First-principles data

Within ωB97M-V//ωB97X-D3(BJ), gaseous SbCl2(OSiMe3) (name: dichloro(trimethylsiloxo)antimony) is found to have a Sb(5p) character of the attached electron's orbital at the anion's equilibrium geometry of 78 %, a Cl(3p) character of the attached electron's orbital at the anion's equilibrium geometry of 14 %, an O(2p) character of the attached electron's orbital at the anion's equilibrium geometry of 4 % and an RMS orbital radius of the additional electron in the relaxed negative ion of 1.9 Å.